compound, case, functional, work function [eV]
cobalt dibromide, "atomically thin sheet, in-plane strain: -1.5%, biaxial", GGA-PBEsol, 5.6